Simulation summary

Task: estimate the DFT-PBEsol result for As3Ga2In2Sb (P3m1) (ε_biax = -1% in the (0001) plane).
Answer: E(ε) − E(0) 2.004 meV per atom and average in-plane stress (σxx + σyy)/2 (tensile > 0) -1.214 GPa

Q: What does r²SCAN+D4 give for Cu2O2Sr (I41/amd) (uniaxial strain ε = +0.8% along [110])?
A: The E(ε) − E(0) is 0.175 meV per atom and the uniaxial stress (tension positive) is 0.483 GPa.

Q: What does r²SCAN+rVV10 give for 2H-MoTe2 (P63/mmc) (under +3% shear between [1-100] and [0001])?
A: The E(ε) − E(0) is 1.285 meV per atom and the shear stress is 0.519 GPa.

Q: What does DFT-PBEsol give for Ca2Au2AsP (P3m1) (+1.8% shear strain between [0001] and [11-20])?
A: The E(ε) − E(0) is 0.596 meV per atom and the shear stress is 0.505 GPa.

Task: estimate the DFT-PBEsol result for Bi2KMg4Sb (P4/mmm) (uniaxial strain ε = +1.6% along [001]).
Answer: E(ε) − E(0) 0.816 meV per atom and uniaxial stress (tension positive) 0.522 GPa

Q: What does DFT (LDA) give for RbCaH2F (P4/mmm) (-0.8% uniaxial strain along [100])?
A: The E(ε) − E(0) is 0.238 meV per atom and the uniaxial stress (tension positive) is -0.615 GPa.

Task: estimate the rVV10 result for Ge2SSe3Sn2 (Pm) (+3% (001) biaxial strain, out-of-plane dimension fixed).
Answer: E(ε) − E(0) 11.38 meV per atom and average in-plane stress (σxx + σyy)/2 (tensile > 0) 2.124 GPa

Task: estimate the PET-OMAD-S (machine-learned potential) result for AlBi2O6Sc (R3) (ε_biax = +1.5% in the (0001) plane).
Answer: E(ε) − E(0) 5.192 meV per atom and average in-plane stress (σxx + σyy)/2 (tensile > 0) 4.529 GPa

Task: estimate the r²SCAN+D3(BJ) result for hexagonal TeZn (P63mc) (uniaxial strain ε = +1.5% along [0001]).
Answer: E(ε) − E(0) 1.581 meV per atom and uniaxial stress (tension positive) 1.421 GPa

Q: What does optB86b-vdW give for AgCdY2 (P4/mmm) (ε_biax = +2.4% in the (001) plane) (remark: doubtful)?
A: The E(ε) − E(0) is 7.392 meV per atom.

Q: What does DFT (LDA) give for beta-PbO2 (P42/mnm) (+0.75% uniaxial strain along [100]) (remark: doubtful: the cells may differ in a second way, such as a distortion that only some of them made, so their differences needn't come from the stated change)?
A: The E(ε) − E(0) is -0.886 meV per atom and the uniaxial stress (tension positive) is 0.314 GPa.

Q: What does DFT-r2SCAN give for CuBS2 (I-42d) (+0.5% uniaxial strain along [110])?
A: The E(ε) − E(0) is 0.199 meV per atom and the uniaxial stress (tension positive) is 0.910 GPa.

Q: What does DFT-r2SCAN give for AlIn2N4Sc (Cmmm) (under uniaxial strain of -3% in the [001] direction, other dimensions fixed)?
A: The E(ε) − E(0) is 13.97 meV per atom and the uniaxial stress (tension positive) is -13.16 GPa.

Q: What does DFT-r2SCAN give for CsCuS (Cmcm) (uniaxial strain ε = -1.2% along [010])?
A: The E(ε) − E(0) is 0.387 meV per atom and the uniaxial stress (tension positive) is -0.304 GPa.

Task: estimate the DFT (LDA) result for LiNa2S4Ta (P-42m) (uniaxial strain ε = +1% along [100]).
Answer: E(ε) − E(0) 0.162 meV per atom and uniaxial stress (tension positive) 0.272 GPa

Task: estimate the DFT-PBEsol result for MgGeN2 (R-3m) (-2% biaxial strain in the (10-10) plane).
Answer: E(ε) − E(0) 11.45 meV per atom and average in-plane stress (σxx + σyy)/2 (tensile > 0) -9.961 GPa

Q: What does DFT-HSE06 give for famatinite Cu3SbS4 (I-42m) (+2.4% biaxial strain in the (100) plane, other dimensions held)?
A: The E(ε) − E(0) is 10.05 meV per atom and the average in-plane stress (σxx + σyy)/2 (tensile > 0) is 3.221 GPa.

Task: estimate the DFT-r2SCAN result for Al2N5Sc2Y (R3m) (+3% (0001) biaxial strain, out-of-plane dimension fixed).
Answer: E(ε) − E(0) 30.79 meV per atom and average in-plane stress (σxx + σyy)/2 (tensile > 0) 14.34 GPa

Q: What does SevenNet-0+D3(BJ) (machine-learned potential) give for CMg2 (Fm-3m) (+3% (001) biaxial strain, out-of-plane dimension fixed)?
A: The E(ε) − E(0) is 23.80 meV per atom and the average in-plane stress (σxx + σyy)/2 (tensile > 0) is 9.184 GPa.

Task: estimate the CHGNet 0.3.0 (machine-learned potential) result for Cl3FRb2V (Immm) (uniaxial strain ε = +0.8% along [001]) (remark: not the ground state).
Answer: E(ε) − E(0) 0.110 meV per atom and uniaxial stress (tension positive) 0.156 GPa

Task: estimate the HSE03 result for In3Pd2 (P-3m1) (ε_biax = -0.8% in the (0001) plane) (remark: doubtful: the k-mesh, or the interpolation on it, may be too coarse).
Answer: E(ε) − E(0) 1.373 meV per atom and average in-plane stress (σxx + σyy)/2 (tensile > 0) -1.285 GPa

Task: estimate the PET-OMat-S (machine-learned potential) result for F6PTl (R-3m) (ε_biax = -0.8% in the (0001) plane).
Answer: E(ε) − E(0) 0.181 meV per atom and average in-plane stress (σxx + σyy)/2 (tensile > 0) -0.239 GPa

Q: What does rigid-ion Morse (force field) give for Mg3O4Zn (P4/nmm) (ε_biax = -2.25% in the (001) plane)?
A: The E(ε) − E(0) is 10.89 meV per atom and the average in-plane stress (σxx + σyy)/2 (tensile > 0) is -8.735 GPa.

Q: What does PET-MAD-S 1.6 (machine-learned potential) give for Ag2Al2Mg (C2/m) (+3.6% (001) biaxial strain, out-of-plane dimension fixed)?
A: The E(ε) − E(0) is 26.85 meV per atom and the average in-plane stress (σxx + σyy)/2 (tensile > 0) is 6.220 GPa.